Simulation summary

Formula  Symmetry  System  Theory  Remark  Result
MgMnSn  #129  Zn dopant on a Mg site, 1/8 substitution  GAM  doubtful: it includes the strain energy of another functional's geometry  energy of substitution 0.11 eV
ScHfGa6  #123  neutral Ga monovacancy (next to 8 Ga and 4 Sc), cell size N_atoms = 32  DFT-r2SCAN  -  mean outward relaxation of the nearest neighbours around the defect -0.047 Å; largest host-atom relaxation distance 0.084 Å